{"formula": "O vacancy with added N near the amorphous HfO2/amorphous Al2O3 interface", "case": "0.1 Å deep in a-Al2O3, measured from interface 1", "xc": "hybrid DFT (HSE06)", "remark": "one site in one model", "net magnetic moment (spin only) in charge state -1 [Bohr magnetons]": 0.00, "shortest interatomic distance from the N atom to a bonded neighbour, Al, charge state -1 [Å]": 1.875, "intrinsic atomic orbital (IAO) partial charge of N in charge state -1 [e]": -1.04}
{"formula": "one NO molecule on isolated monolayer h-BN perforated by a ten-atom, two-ring pore with 8 edge atoms each passivated by one H", "case": "the relaxed defect's two sides differ, and one is called the upper, in its physisorption well on the upper side on the way in", "xc": "HSE06-D3(BJ) on r²SCAN+rVV10 geometries", "total spin magnetic moment [Bohr magnetons]": 1, "calculated Γ-point band gap (94-atom sheet supercell) [eV]": 2.85}